DFT results

According to r²SCAN+rVV10 with HSE06 band edges, an In interstitial in ScInSe₂ (scandium indium selenide) [R3m] (growth conditions giving the lowest defect formation energy) has an energy of formation for net charge +1 with the electron chemical potential at the VBM of 0.78 eV, an energy of formation for net charge 0 with the electron chemical potential at the VBM of 0.37 eV and an energy of formation for net charge -1 with the electron chemical potential at the VBM of 0.38 eV.
According to r²SCAN with HSE06 band edges, N on S's site in YCuTeS [P21/c] (in the growth that favours it most) has an energy of formation for net charge 0 with the electron chemical potential at the VBM of 2.37 eV and an energy of formation for net charge -1 with the electron chemical potential at the VBM of 2.38 eV.